DFT results

When trigonal MoHfN2 (space group P3m1) is calculated with PBEsol, the N(E) within ~0.4 eV of E_F is 0.542 states/eV per atom. We ran PBEsol on double perovskite OsCaBa2O6 (remark: not the ground state) and found that its N(E) within ~0.4 eV of E_F is 0.428 states/eV per atom, its spin polarization near the Fermi level is 47.31 % and its maximum site-projected spin moment is 1.098 μB. When a neutral W vacancy in TaWN2 (space group Pmm2) (32-atom cell) is calculated with r2SCAN, the N(E) within ~0.4 eV of E_F is 0.210 states/eV per atom. We ran PBEsol on monoclinic Pt7TiSi8 (space group Pm) and found that its N(E) within ~0.4 eV of E_F is 0.368 states/eV per atom.